Zn<sub>3</sub>SeTe<sub>2</sub> (space group Cmc2<sub>1</sub>) / PBE / lattice constant a 4.262 Å / lattice constant b 22.08 Å / lattice constant c 6.992 Å
columbite titanium dioxide, Ga<sub>Ti</sub>, doped with 25% gallium / LDA / net spin moment of the cell 1 μB / largest spin moment on one atom 0.243 μB